Computed values

- gallium(III) arsenide, interstitial tungsten atom, spin state with total moment 3 μB for defect charge +3 and 2 μB for defect charge +2: DD-r²SCAN mass-weighted displacement ΔQ between the charge states (+3/+2) 2.31 amu^½ Å, largest displacement of an atom between the charge states (+3/+2) 0.11 Å
- silicon, tellurium–antimony complex (Te_Si–Sb_Si), spin state with total moment 1 μB for defect charge +2 and 0 μB for defect charge +1: HISS (remark: it has rearranged away from the named sites; the pair isn't bound at some charges) mass-weighted displacement ΔQ between the charge states (+2/+1) 11.77 amu^½ Å, largest displacement of an atom between the charge states (+2/+1) 0.84 Å
- m-hafnia, lanthanum–carbon complex (La_Hf–C_O), O site, CN = 3 (Hf), d_avg = 2.08 Å, M = 0 μB (q = +3), 1 μB (q = +2): DD-r²SCAN (remark: it has rearranged away from the named sites) mass-weighted displacement ΔQ between the charge states (+3/+2) 2.67 amu^½ Å, largest displacement of an atom between the charge states (+3/+2) 0.19 Å
- 4H-SiC [P63mc], N on C's site next to O on C's site, on the hexagonal site of C and the hexagonal site of C, net spin 1 μB at charge +2 and 0 μB at charge +1, in a metastable form at charge +1: r²SCAN (remark: the pair isn't bound at some charges) mass-weighted displacement ΔQ between the charge states (+2/+1) 2.45 amu^½ Å, largest displacement of an atom between the charge states (+2/+1) 0.26 Å
- gallium(III) nitride, magnesium–beryllium complex (Mg_Ga–Be_Ga), spin state with total moment 1 μB for defect charge +1 and 0 μB for defect charge 0: DD-r²SCAN (remark: one charge is never the lowest (negative U); the spin is unsure) mass-weighted displacement ΔQ between the charge states (+1/0) 2.04 amu^½ Å, largest displacement of an atom between the charge states (+1/0) 0.19 Å
- bixbyite indium(III) oxide [Ia-3, No. 206], substitutional tellurium on the oxygen site, overall spin moment 1 μB when the defect charge is +3, 0 μB when it is +2, metastable arrangement when it is +2: r²SCAN (remark: it has rearranged away from the named sites; one charge is never the lowest (negative U)) mass-weighted displacement ΔQ between the charge states (+3/+2) 4.75 amu^½ Å, largest displacement of an atom between the charge states (+3/+2) 0.37 Å
- IGZO [P2/m, No. 10], vacancy–tungsten complex (V_Ga–W_In), cation-ordered structure, In site coordinated by 6 O, average distance 2.19 Å, total magnetic moment 2 μB for q = +2 and 1 μB for q = +1: DD-r²SCAN mass-weighted displacement ΔQ between the charge states (+2/+1) 3.61 amu^½ Å, largest displacement of an atom between the charge states (+2/+1) 0.25 Å
- alpha-aluminum oxide [R-3c, No. 167], vacancy–nitrogen complex (V_O–N_O), overall spin moment 1 μB when the defect charge is +2, 0 μB when it is +1, metastable arrangement when it is +2: r²SCAN mass-weighted displacement ΔQ between the charge states (+2/+1) 1.54 amu^½ Å, largest displacement of an atom between the charge states (+2/+1) 0.14 Å
- anatase titania [I4_1/amd, No. 141], substitutional nitrogen on the oxygen site, spin state with total moment 0 μB for defect charge +5 and 1 μB for defect charge +4: HISS (remark: it has rearranged away from the named sites; one charge is never the lowest (negative U); an unsure charge correction) mass-weighted displacement ΔQ between the charge states (+5/+4) 2.78 amu^½ Å, largest displacement of an atom between the charge states (+5/+4) 0.31 Å
- alpha-quartz silicon dioxide [P3_221, No. 154], lithium–sulfur complex (Li_i–S_O), spin state with total moment 1 μB for defect charge 0 and 0 μB for defect charge -1: HISS (remark: one charge is never the lowest (negative U)) mass-weighted displacement ΔQ between the charge states (0/-1) 5.79 amu^½ Å, largest displacement of an atom between the charge states (0/-1) 0.44 Å
- wurtzite AlN [P63mc], Sb on N's site, net spin 1 μB at charge +1 and 0 μB at charge 0: HISS mass-weighted displacement ΔQ between the charge states (+1/0) 1.56 amu^½ Å, largest displacement of an atom between the charge states (+1/0) 0.21 Å